We ran HSE06 on a substitutional O impurity at the As site in tetragonal BaGe2As2 (space group P4_2mc) (remark: further charges may be stable) and found that its E(+/-) - E_VBM is 0.60 eV and its E_CBM - E(+/-) is 0.10 eV.
When interstitial Mg in alpha-magnesium sulfate is calculated with HSE06 (remark: further charges may be stable), the E(2+/0) - E_VBM is 4.85 eV and the E_CBM - E(2+/0) is 2.94 eV.
We ran HSE06 on a substitutional F impurity at the Se site in rhombohedral MgAl2Se4 (space group R-3m) (6c lattice site at (0, 0, 0.3) in reduced coordinates) (remark: further charges may be stable) and found that its E(+/-) - E_VBM is 1.92 eV and its E_CBM - E(+/-) is 0.16 eV.
We ran r2SCAN on a pair made of a substitutional P impurity at the S site and a vacancy on the Mo sublattice in 2H-molybdenum disulfide (space group P6_3/mmc) (remark: P_S–v_Mo(+1) can rearrange into a lower defect; P_S–v_Mo(0) can rearrange into a lower defect; P_S–v_Mo can rearrange into a lower defect; at or just beyond a band edge in HSE06) and found that its E(+/0) - E_VBM is -0.23 eV.